DFT results

crystal  symmetry  method  theoretical lowest direct band-gap energy E_dir [eV]
tetragonal WS₃  #113  HSE  1.838